Calculations on Bi2PbSn (P3m1, trigonal) ((0001)-plane biaxial strain: +1.5%, cell clamped out of plane) with MS2 (remark: doubtful) yield an average vF of 5.676 10⁵ m/s.

Calculations on LaO6TaZr (P312, trigonal) with PET-OMat-S (machine-learned potential) yield an incompressibility of 132 GPa.

With MS2, we obtain for HfN3TiZr (P3m1, trigonal) ((0001) plane strained biaxially by -1.5%) (remark: doubtful: the k-mesh, or the interpolation on it, may be too coarse) an average DOS within approximately ±0.2 eV of the Fermi level of 0.329 states/eV per atom.

With DFT (PBE), we obtain for thortveitite-type In2Ge2O7 (C2/m) a formation energy per atom of -1.62 eV atom⁻¹.

With r2SCAN meta-GGA, we obtain for Co2NiSe4 (Fd-3m, cubic) a calculated density of 6.903 g/cm^3, a nearest-neighbor distance averaged over all atoms of 2.305 Å, an a-axis lattice constant of 9.822 Å and a mean Se-site bond distance (CN = 4) of 2.348 Å.

Calculations on La2MnPbZn4 (Cmcm, orthorhombic) with DFT (PBE) yield a net magnetic moment μ of 0.00 μB/atom.

Calculations on AuCuSn8 (C222, orthorhombic) (uniaxial strain ε = +1.6% along [010]) with vdW-DF-cx yield a volume per atom of 25.1 A^3/atom.

Experimentally, unstrained MgSiO3 (enstatite, Pbca) has a band gap of 8.8 eV (300 K, normal-incidence specular reflectance). Calculations on MgSiO3 (R3c) (+1.5% uniaxial strain along [0001]) with DFT (PBE) yield a calculated VBM–CBM gap of 4.83 eV.